## FeSn2 in I4/mcm, -2.4% biaxial strain in the (001) plane
r2SCAN+rVV10 results
magnetic moment: 0.61 μ_B/atom